Computed values

According to r2SCAN+U, Rb3Ca2PuO6 in C2/m has an absolute value of the spin moment μS at the Pu site (SOC included) of 2.64 Bohr magnetons and a total spin moment M_spin with spin–orbit coupling (SOC) of 2.84 μB per formula unit.